GGA-PBEsol predicts that Li₂NiB₂ (space group P4/mbm) has a crystallographic density Dx of 3.29 g/cm^3, a formation energy with respect to competing phases of 428 meV atom⁻¹ and a total DOS at the Fermi energy of 0.38 per eV per atom.